- TaS2, sheet, two layers, turned 180°, S over S: r2SCAN+D3(BJ) electron work function 5.1 eV